Simulation summary

Calculations on Nb on Hf's site next to Si on Hf's site in monoclinic HfO2 (space group P21/c) (in its lowest form at each charge) with DD-r2SCAN (remark: its two charges lie on unlike sites or axes; not checked against measurements) yield a (0/-1) charge transition level above the VBM of 4.80 eV, a d(ET − EV)/dp, 0/-1 level of -18 meV/GPa and a ∂(E_CBM − ε(0/-1))/∂P of 26 meV/GPa.

Calculations on an O atom (bonded to 1 Ga and 3 Zn; 3.39 Å from the defect) at interstitial H (charge -1; as a hydroxyl; nearest metals Ga at 2.3 Å, Zn at 2.6 Å, Zn at 2.7 Å, Ga at 2.7 Å and Ga at 3.4 Å) in a-Ga-Zn-O (cation ratio Ga:Zn = 1:5) with r²SCAN (remark: not checked against measurements; a learned potential made the glass; metals trap two of the electrons, and in HSE06 such forms are almost never as stable as charge +1; without the cell's charged background, about 0.2 eV higher per unit of positive charge; with the core hole its sign may differ) yield a ΔEB(O 1s, initial state) with respect to the pristine-film O average of -0.14 eV and an initial-state oxygen 1s core-electron binding energy minus that of the same atom without the defect of -0.36 eV.

Calculations on a Ga atom occupying a Zn lattice site paired with a Zn vacancy in ZnO (total spin moment of 2 μB in the +1 charge state and 1 μB in the 0 charge state) with HSE yield a (+1/0) charge transition level above the VBM of 0.44 eV and a (+1/0) charge transition level below the CBM of 2.10 eV.

Calculations on gaseous Si(NH2)3(CH(C(CH2)(CH3))2) with ωB97X-D3(BJ) yield a dipole moment μ of 1.09 D.

With r2SCAN with a full core hole, we obtain for an O atom (neighbours Zn at 1.89 Å (which has 3 O), In at 2.11 Å (5 O), In at 2.17 Å (5 O); 2.7 Å from the defect) at an O vacancy (charge 0; the missing O was bonded to 2 Ga and 1 Zn; nearest metals Ga at 1.4 Å, Ga at 1.6 Å, Zn at 2.2 Å, Ga at 3.3 Å and In at 3.3 Å) in low-density a-InGaZnO4 (ρ = 5.24 g/cm³) (broadening = 1 eV, energy calibrated to expt. ZnO peak) (remark: not checked against measurements; a learned potential made the glass) an oxygen K-edge photoabsorption cross section at peak 1 of 2 of 1.19 Mb and a σ_peak (O K-edge, 2nd of 2 peaks) of 0.63 Mb.

With rev-vdW-DF2//r2SCAN+rVV10, we obtain for the reaction Si-H* + SiH3Me → Si-SiH2Me* + H2 (ligand exchange on a hydrogen-ended surface) on Si(100)-(2×1), with one H on each dimer atom (1.18 nm² cell) (remark: not checked against measurements; a state may be no true minimum) a reaction energy from isolated reactants to adsorbed products (before desorption) of -0.33 eV and a desorption energy of the gas-phase product of 0.05 eV.

With r2SCAN with semicore states, we obtain for an O atom (bonded to 4 In at 2.07 to 2.28 Å) in amorphous In-Ga oxide (In:Ga = 2:1) (defect-free, quenched sample 8) (remark: such values missed their lab check; a learned potential made the glass) a C_Q(¹⁷O) of 1.51 MHz.

With r2SCAN+rVV10, we obtain for the reaction Si-O + HCl → Si-Cl + H-O of one molecule with one Si-O bond in densified amorphous SiO2 (at one 1.63 Å bond picked as typical, with the attacked Si bonded to 4 O, and the leaving O to 2 Si at an angle of 124° to the bond, with the molecule beside it, before it reacts) (remark: the glass is a bond-switching model) a partial charge of the attacked silicon from Bader analysis of 3.24 e, a net Bader charge on the departing O of -1.64 e, a QTAIM charge of the molecule's Cl atom of -0.36 e and a transferred-H Bader charge of 0.36 e.

With r²SCAN, we obtain for Rh solute at the (10-12)[1-210] symmetrical tilt grain boundary in hcp Ru (Ru-site substitution at the site of greatest compression, GB area per solute 0.69 nm²) (remark: this method missed its lab check) a ΔE_seg (bulk Ru substitutional reference, negative = exothermic segregation) of 0.02 eV.

Calculations on a Ga atom (bonded to 5 O; to 4 O without the defect; 2.27 Å from the defect) at interstitial H (charge -1; as a hydroxyl; nearest metals Ga at 2.3 Å, Zn at 2.4 Å, Ga at 2.6 Å, Ga at 3.1 Å and Zn at 3.2 Å) in a-Ga-Zn-O (cation ratio Ga:Zn = 5:1) with LAK on r2SCAN geometries (remark: such values missed their lab check; a learned potential made the glass; metals trap two of the electrons) yield a nuclear quadrupole coupling constant C_Q of ⁷¹Ga of 9.2 MHz.

With r2SCAN+rVV10 with HSE06 band edges + a hydrogenic model with r2SCAN's band mass, we obtain for an Ag atom occupying a Pb lattice site in galena (PbS) (space group Fm-3m, #225) (growth conditions chosen to minimise the dopant's formation energy, chemical potentials of -0.12 eV (Ag) and -1.26 eV (Pb) referenced to the elements) (remark: not checked against measurements) a ΔEf(q = 0) with the Fermi energy at the VBM of 0.41 eV.

With r²SCAN, we obtain for hexagonal InN (P63mc) in which O substitutes for 2.78% of the N (dopant concentration 8.9×10²⁰ cm⁻³) (periodic neutral impurities, r2SCAN lattice of the undoped host) (remark: not checked against measurements) a spin–orbit coupling (SOC) contribution to the Fermi level position above the conduction band bottom for rigid-band filling of the pure host to the same electron density of -0.002 eV.

Calculations on a B atom (bonded to 3 H, and to Si and Co of the surface) of intact adsorbed BH3 on CoSi2(111) (bare, Si-Co-Si termination) (θ = 0.91 nm⁻²) with r2SCAN ΔSCF on r2SCAN+rVV10 geometries (remark: its lab check passed, but had no case like this) yield a B 1s binding energy (referenced to the Fermi level, calibrated to one measured line) of 187.16 eV.

Calculations on Hf on Al's site next to interstitial O in alpha-Al2O3 (space group R-3c) (charge -1, C1 symmetry, local vibrational mode: the 3rd highest of 3) with r²SCAN (remark: less sure, as it changed much in a smaller cell; may lie within the host's longitudinal optical band) yield a kinetic energy distribution (KED) fraction for the O atom in the defect of 0.19, a mode KE fraction on one nearby O of 0.11, a modal KE fraction (O neighbor, 2.14 Å from defect O) of 0.09 and a modal KE fraction (O neighbor, 2.20 Å from defect O) of 0.04.

Calculations on a Ga atom (bonded to 4 O; 3.60 Å from the defect) at an O vacancy holding one H (charge +1; as H on metal; the missing O was bonded to 1 In and 2 Ga; nearest metals Ga at 1.7 Å, In at 2.2 Å, Ga at 2.8 Å, Ga at 3.0 Å and Ga at 3.3 Å) in a-In-Ga-O (cation ratio In:Ga = 1:5) with r²SCAN (remark: not checked against measurements; a learned potential made the glass; includes a lasting rearrangement of the glass; without the cell's charged background, about 0.2 eV higher per unit of positive charge; with the core hole its sign may differ) yield a ΔEB(Ga 1s, initial state) with respect to the pristine-film Ga average of 0.26 eV and an initial-state gallium 1s core-electron binding energy minus that of the same atom without the defect of 0.06 eV.

With rev-vdW-DF2, we obtain for the reaction Ru(acac)2(CO)2* → Ru(CH3C(O)CC(CH3)O)(acac)(CO)2* + H* on Al-terminated RuAl(100) precovered with 4.3 C2H5 per nm² (1.61 nm² cell, acac: acetylacetonate) a C-H bond length in the transition state (breaking bond) of 1.52 Å, an imaginary frequency of the transition state (magnitude, rigid slab) of 1108 cm⁻¹, a net Bader charge of the adsorbate at the transition state of -3.07 e and a ZPE(TS) − ZPE(reactant state) of -0.17 eV.

With rev-vdW-DF2//r2SCAN+rVV10, we obtain for the etch step *NiCl + *Cl → NiCl2(g) (the Ni is an adatom, and takes Cl from the terrace) on Ni(111) with 4.8×10¹⁴ cm⁻² Cl adsorbed on the terrace (0.83 nm² supercell) (remark: not checked against measurements; another form of the site takes a further ligand with no barrier; the saddle may be that of another motion) a kinetic barrier of 0.13 eV and a reverse activation barrier relative to the adsorbed products of 0.36 eV.

With a mean-field microkinetic model on RPBE//rev-vdW-DF2 (worse than guessing on published processes), we obtain for thermal ALD of TiSi on Si-terminated TiSi(210) (axes b < c < a) from Ti(CH3)2Cp2, then SiHCl3, then H2 (doses: 10 Pa for 2 s then 100 Pa for 10 s then 100 Pa for 10 s, with 5 s purges) (remark: this model missed its lab check; growth from the precursor alone may be false; the model has no sink for the precursor's carbon, so any that stays limits growth; some by-products' volatility is assumed; no growth of TiSi; that may be false, as this functional puts deposition too far uphill) a net areal density of Si atoms added per cycle at 100 °C of 0.00 atoms/nm², a net areal density of Ti atoms added per cycle at 100 °C of 0.00 atoms/nm², a net areal density of Si atoms added per cycle at 200 °C of 0.00 atoms/nm², a net areal density of Ti atoms added per cycle at 200 °C of 0.00 atoms/nm², a net areal density of Si atoms added per cycle at 300 °C of -0.046 atoms/nm² and a net areal density of Ti atoms added per cycle at 300 °C of -0.046 atoms/nm².

With harmonic transition-state theory on rev-vdW-DF2, we obtain for RhO(chd)* dissociation to RhO* + chd* on the (211) surface of rhodium (chd: 1,3-cyclohexadiene) (remark: this method missed its lab check on barriers; an adsorbate's ring lies on the surface, and has nearly left its metal; the barrier may be too low, as DFT didn't follow the whole path) a log10 of the forward rate constant in s⁻¹ at 200 °C of 11.2, a log10 of the forward rate constant in s⁻¹ at 300 °C of 11.4 and a log10 of the forward rate constant in s⁻¹ at 400 °C of 11.6.

Calculations on the second transition state in the aqueous cleavage of the Si-Si bond of Si(OH)-Si at a corner of a ten-atom cage cut from silicon and capped with H, as on a (111) face (a cluster model of silicon) by water (helped by NH3) (3 further explicit waters, etchant at 1 mol/L, direct path with no adduct; at this point: H transfer) with B3LYP-D4/C-PCM yield a length of the Si–Si bond to the leaving group of 4.154 Å and an imag. freq. (abs. value) of 945 cm⁻¹.

Calculations on interstitial O near the interface of amorphous ZrO2 on amorphous Al2O3 (3.2 Å into the amorphous ZrO2 from interface 2, bonded to 2 O at charge +2, bonded to 3 Zr at charge -2) with r²SCAN (remark: one site in one model; the same calculation in HSE06 missed its lab check) yield a (0/-2) charge transition level above the VBM of amorphous ZrO2 of 1.03 eV.

With ωB97X-D3(BJ), we obtain for the vapour-phase ligand metathesis PtH(CH3)(1,5-C8H12) + SiH4 → PtH2(1,5-C8H12) + SiH3CH3 (cod: 1,5-cyclooctadiene) a molar reaction entropy ΔrS at T = 298 K and p = 1 bar of 10.1 J/(mol K) and a ZPE contribution to the enthalpy of reaction of 2.8 kJ/mol.

Calculations on a surface Co atom (bonded to 9 Co, and to 2 C of the adsorbate; 0.2 Å above the adsorbate-free surface's top heavy atom) beside the adsorbed product of the step ZnEt2 → ZnEt* + Et* on bare Co(0001) (coverage 1.19 per nm²) with r2SCAN ΔSCF on r2SCAN+rVV10 geometries (remark: its lab check passed, but had no case like this; the product may have lower forms; about the mean of a spin-split line) yield a ΔBE(Co 2p3/2) vs. the substrate peak of -0.04 eV, an initial-state part of BE(Co 2p3/2) − BE(substrate Co 2p3/2) of -0.14 eV and a relaxation contribution to the Co 2p3/2 chemical shift with respect to the substrate peak of 0.10 eV.

Calculations on an O atom (bonded to 4 In; 2.47 Å from the defect) at interstitial H (charge +1; as a hydroxyl; nearest metals In at 2.5 Å, In at 2.6 Å, In at 2.6 Å, In at 2.8 Å and In at 3.1 Å) in amorphous In-Ga-Zn-O (In:Ga:Zn = 10:1:1) with HSE06 on r2SCAN geometries (remark: such values missed their lab check; a learned potential made the glass; includes a lasting rearrangement of the glass) yield a C_Q(¹⁷O) of 3.63 MHz.